r2SCAN predicts that monoclinic Ca2Ag [C2/m] has a worst-axis resistivity scaling figure of merit ρ0 × λ of 20.8 ×10⁻¹⁶ Ω m².
r2SCAN predicts that hexagonal ZrTiAsP [P-6m2] has a worst-axis resistivity scaling figure of merit ρ0 × λ of 45.3 ×10⁻¹⁶ Ω m².
r2SCAN gives tetragonal Y2Ir5AlB2 [P4/mbm] a worst-axis resistivity scaling figure of merit ρ0 × λ of 70.2 ×10⁻¹⁶ Ω m².
r2SCAN gives tetragonal Hf5MnSn2 [I4/mcm] a worst-axis resistivity scaling figure of merit ρ0 × λ of 44.8 ×10⁻¹⁶ Ω m² and a degree of transport spin polarisation of -53 %.